Calculated properties

compound; symmetry; theory; E_form [eV atom⁻¹]
Pt2Tl3; No. 167; r2SCAN; -0.12
LaGaTe2; No. 166; HSE06+D3; -1.15
GaSbTe2; No. 166; r2SCAN+rVV10; -0.13
Ca3Si2P4; No. 14; r2SCAN; -1.04